First-principles data

Within r2SCAN+DMFT at 600 K with a fixed double counting, paramagnetic, Co2Rh (space group Fd-3m) is found to have a paramagnet's gap by DMFT of 0.0 eV, a largest instantaneous local moment along one axis by DMFT of 1.60 μB and a paramagnet's largest lasting local moment along one axis by DMFT of 0.78 μB. Within r2SCAN+rVV10, RbTlGe2Te3 (space group P2_13) is found to have a volume of 34.7 Å³/atom.